HSE06-D3(BJ)//r2SCAN+rVV10 predicts that a neutral N atom on Si's site in Cl-terminated Si(110) (1.25 nm² surface cell) (remark: r2SCAN+rVV10 missed its lab check; includes the strain of a crowded layer) has an energy of segregation from the sixth to the first atomic layer, with the Cl on the top-layer site released as ½ Cl<sub>2</sub> gas (negative if favourable) of -1.25 eV.